a (100)-oriented MgNiO3 surface [Pnma] (d_slab = 10.2 Å) was studied in AM05, where its calculated E_gap equals 0.0 eV.

Bi substituting for S (site 3 of 4) in Pt4S4Se3Te [Pm] (1 in 8) was studied in r2SCAN+D3(BJ), where its substitutional energy equals 0.6 eV.

Within HISS, a (010)-oriented Li3Tl2Br5 surface [C2/m] (d_slab = 8.3 Å) is found to have an ionisation energy of 7.2 eV.

Within vdW-DF2, the (10-11) surface of GaSiO3 [P-31m] (10.1 Å film) is found to have an electron affinity (EA) of 4.1 eV.